Simulation summary

With HSE06-D3(BJ)//r²SCAN+rVV10, we obtain for the reaction O-Hf(NEtMe)3* + tBuOH → O-Hf(NEtMe)2(OtBu)* + HNEtMe (co-reactant's ligand exchange; following O-H* + Hf(NEtMe)4 → O-Hf(NEtMe)3* + HNEtMe; the grafted Hf is bonded to one O and one OH of the surface) on α-cristobalite SiO₂(101) with 4.9 single Si-OH groups per nm² (1.63 nm² cell) (remark: r2SCAN+rVV10 missed its lab check on barriers; a higher saddle may lie on the way; a lower path may exist) an E_a (relative to the adsorbed state) of 0.76 eV, an E_TS relative to separated reactants of -0.19 eV, an activation energy of the reverse reaction starting from the adsorbed products of 1.11 eV and an effective energy barrier including the desorption step (largest climb from any state to any later state) of 0.76 eV.